Al(111)/wz-AlN(0001)/Al(111) heterostructure under short-circuit conditions, 8 cation planes thick, fcc Al strained to fit the film, abrupt single-domain model, polarized from bottom to top, with one N vacancy in the layer of cation plane 2 from the bottom, one per 58 Å², neutral cell, planes counted from the interface that the polarization points away from by r2SCAN+rVV10 (remark: not checked against measurements; an electrode reconstructed) -> density of states at the Fermi level in cation plane 7 0.0041 per eV per cation, density of states at the Fermi level in cation plane 8 0.033 per eV per cation
Si(100)-(2×1) slab fully H-capped at the dimers, one H per dimer atom, etch step (*Si)2(*SiH)SiI + I(g) → (*Si)2SiI2 + *SiH• (I• breaking the Si-Si dimer bond), 1.18 nm² cell by r2SCAN+rVV10 (remark: not checked against measurements; without the halogen atom's spin-orbit coupling) -> adsorption energy before reaction (negative if bound) -0.57 eV
SiH4* → SiH3* + H* on a CoSi(100) slab (Co/Si-terminated) with a preadsorbed Cp coverage of 1.9 nm⁻², 1.56 nm² cell by rev-vdW-DF2 (remark: not checked against measurements) -> reaction energy (each species adsorbed separately) -0.39 eV
reaction Ni(CH2CHCH2)(Cp)* → Ni(CH2CHCH2)* + (Cp)* on Ni-terminated δ-Ni2Si(100) (axes b < a < c) precovered with 1.9 CH2CHCH2 per nm², 1.05 nm² cell by harmonic transition-state theory on RPBE//rev-vdW-DF2 (remark: the layer rearranges into a higher form than its reference, and a lower one may exist; may be too fast, as any rise to the separated fragments isn't counted) -> log10 of the reaction probability per collision from the gas (300 °C, if the layer doesn't block it) -12.3
amorphous In-Ga oxide (In:Ga = 2:1), O atom (neighbours Ga at 1.90 Å (which has 3 O), In at 2.19 Å (6 O), In at 2.30 Å (6 O), In at 2.34 Å (5 O); 2.59 Å from the defect) at an O vacancy holding one H (charge +1; as H on metal; the missing O was bonded to 2 In and 1 Ga; nearest metals Ga at 1.9 Å, In at 2.1 Å, In at 2.2 Å, In at 3.4 Å and In at 3.6 Å) by r²SCAN (remark: such values missed their lab check; a learned potential made the glass) -> quadrupole coupling C_Q of ¹⁷O -2.18 MHz, field-gradient asymmetry η 0.53
Ir(111) with no preadsorbed species, band of the antisymmetric deformation of CH3 bonded to N (the higher in wavenumber of 2 such; 2 modes per cell) at the reacting site before the step SiMe3* → SiMe2* + Me* (earlier: SiMe3(NMe2) dissociates at its bond to NMe2), 1.0 nm² cell by GGA-PBEsol (remark: such values missed their lab check in r2SCAN+rVV10) -> harmonic wavenumber (intensity-weighted mean) 1399 cm-1
wurtzite AlN co-doped with Be (12.5% of cation sites) and Zr (12.5% of cation sites), stress-free, one quasi-random Al36Be6Zr6N48 cell, uniform polarization reversal through the layered hexagonal structure by GGA-PBEsol (remark: the same calculation in r2SCAN+rVV10 missed its lab check; real films switch at far lower fields) -> intrinsic coercive field from the path's steepest slope (forward) 16.9 MV/cm, intrinsic coercive field from the path's steepest slope (backward) 17.1 MV/cm
α-cristobalite SiO2(101) surface with 4.9 single silanol groups per nm², surface O atom (bonded to H and Si, and to Cu of the adsorbate; 0.1 Å above the adsorbate-free surface's top heavy atom) beside the adsorbed product of the step O-Cu(hfac)* + HCOOH → O-Cu(O2CH)* + Hhfac (earlier: Cu(hfac)2 binds at O-H and loses hfac as Hhfac), coverage 0.61 per nm² by r2SCAN ΔSCF on r2SCAN+rVV10 geometries (remark: its lab check passed, but had no case like this; the product may have lower forms) -> core-level O 1s binding energy (from the vacuum level of the adsorbate-free surface, calibrated to one measured line) 539.59 eV, core-level O 1s binding-energy shift (relative to the substrate's own line) 1.62 eV, initial-state part of the O 1s shift (relative to the substrate's own line) 1.37 eV, final-state (screening) part of the O 1s shift (relative to the substrate's own line) 0.25 eV